Simulation summary

Mo₂CuNa₃O₈ (space group C2/m) by r2SCAN => formation energy per atom -2.00 eV/atom
C15b Laves phase Ni₄MgCa by r2SCAN => mean atomic volume 14.0 Å3/atom
Nb₃HfSe₂ (space group Cm) by r2SCAN => magnetic moment per atom 0.00 Bohr magnetons per atom
MgAl2GeAs4 (space group I-42m), neutral Ge vacancy by r2SCAN => vacancy-induced change in total magnetic moment 0.00 Bohr magnetons
NaCl-type lanthanum monoxide, (100) face, slab: large by r2SCAN => r2SCAN-calculated hydrogen adsorption energy ΔE_H -0.68 eV, *CH₃ adsorption energy ΔE from r2SCAN -0.04 eV, ΔE(H*) − ΔE(CH₃*) computed with r2SCAN -0.64 eV
full-Heusler Pd₂LiSi by r2SCAN => mean atomic volume 12.9 Å3/atom
Ni₄CeSi (space group Cmmm), (110) face by RPBE => ΔE_ads of undissociated N₂ at the RPBE level -1.00 eV
W₇FeSe₁₅S (space group Cm) by r2SCAN+rVV10 (remark: the magnetic order is undecided) => magnetic moment per atom 0.08 Bohr magnetons per atom
AlTe (aluminum monotelluride) (space group R3̄m) by HSE06+D3 => formation energy per atom -0.39 eV/atom
InPa2O6 (space group P-3m1) by r2SCAN+rVV10 => bulk elastic modulus 125 GPa
Ta₂MnLiO₆ (space group R3) by r2SCAN => computed electronic band gap 0.00 eV
Cr₂AlY₂F₁₅ (space group R3̄) by r2SCAN => volumetric mass density 3.61 g/cm3, formation energy ΔEcp relative to the most competing phases 39 meV per atom, cohesive energy per atom 5.37 eV/atom
L12 FePt3 (space group Pm-3m) by r2SCAN => bulk elastic modulus 250 GPa
Ga₂Ni₂Ge (space group P6₃/mmc), (112̄2) face, NM calculation by r2SCAN => work function Φ 4.48 eV
Si12C11 (space group C222) by r2SCAN => mean atomic volume 10.8 Å3/atom
LiBC (lithium borocarbide) (space group I4₁md), (100) face by r2SCAN => work function Φ 3.32 eV
MoMn₂N₃ (space group P6₃/mmc) by r2SCAN => computed electronic band gap 0.00 eV
Sn₃SrF₁₂ (space group P2₁) by r2SCAN => volumetric mass density 4.28 g/cm3, formation energy ΔEcp relative to the most competing phases 11 meV per atom, cohesive energy per atom 4.34 eV/atom
Pt₅Ir₃P₃ (space group I4₁md), (001) face by r2SCAN => surface energy per unit area 1.32 J/m2
BaAc2O4 (space group R-3m), (01-15) surface by r2SCAN => non-dissociative CH₄ adsorption energy with the r2SCAN functional -0.15 eV
Fe₃MnN₄ (space group P4mm) by r2SCAN => maximum local magnetic moment 3.42 Bohr magnetons, saturation magnetic polarisation Js 1.18 T, Fermi-level spin polarization magnitude 12 %, energy of the lowest non-ferromagnetic order relative to the ferromagnetic state -27.2 meV per magnetic atom
TiLaN₂ (space group Pmmn) by r2SCAN => formation energy ΔEcp relative to the most competing phases 22 meV per atom, density of states at the Fermi level 0.39 per eV per atom
WAg₂Se₄ (space group I4̄2m) by HSE06 => computed smallest valence-to-conduction band separation at the same k-point 2.01 eV, computed energy gap including spin-orbit interaction 1.65 eV
Lu₄Na₂Si₈PN₁₇ (space group P1) by r2SCAN => volumetric mass density 5.46 g/cm3, formation energy ΔEcp relative to the most competing phases 25 meV per atom, cohesive energy per atom 5.82 eV/atom